Calculated properties

Ir3Si5 [P21/c], Cd replacing Ir (Cd_Ir) by the study of a defect (r2SCAN, against HSE06's band edges) → defect's formation energy in mid-gap, under the growth that favours it 3.26 eV
CaCuP [P63/mmc] by r2SCAN+rVV10 → elongation of the equilibrium shape 1, flatness of the equilibrium shape 1.05, mean surface energy of the equilibrium shape 1.229 J/m², formation energy of a 5 nm particle -0.824 eV per atom, sphericity of the equilibrium shape 0.96
Zn2SnS4 [I-42m] by a calculation of effective masses (r2SCAN on HSE06's structure, without spin-orbit coupling) → holes' distance to the next band at their edge 0.07 eV
SrCrTeO6 [C2] by r2SCAN+U → bulk modulus 105 GPa
MgBe2Se3 [Cc] by DFT-r2SCAN → electronic permittivity by r2SCAN 5.16
ZrCl3 [C2/m] by DFT-HSE06 → calculated least direct gap 1.46 eV, calculated band gap with spin-orbit coupling 1.27 eV
HfTaN [P3m1] by DFT-r2SCAN → shear modulus 136 GPa, Young's modulus 345 GPa
beta-HfMo2O8 [C2/c] by r2SCAN+rVV10 → density-of-states mass of the electrons 2.15 mₑ, density-of-states mass of the holes 5.32 mₑ, electrons' least distance to the next band, among the states near their edge 0.11 eV, electron mass in the lightest direction 1.33 mₑ, electron mass in the heaviest direction 3.26 mₑ, distance from the electrons' edge to the other spin's 0.00 eV